First-principles data

formula	method	Stark-induced change in the band gap [meV]	gate voltage V_g [V]	capacitive effective thickness [nm]
H|Si3|NC at +1.5% strain with 16×10¹² electrons per cm²	VASP (PBE, rigid bands)	-41	2.08	1.74
H|Ge2|CH3 at +3% strain with 12×10¹² electrons per cm²	Quantum ESPRESSO (PBE, charged gate)	-30	1.39	2.03
H/Ge2Si2/H structure at 2.1E13 holes/cm²	VASP (PBE, rigid bands)	119	-1.36	1.75
CCH|Si1Ge3Si1|H at +2.1% strain with 4×10¹² holes per cm²	our DFT code (LDA, charged gate)	-17	0.811	2.20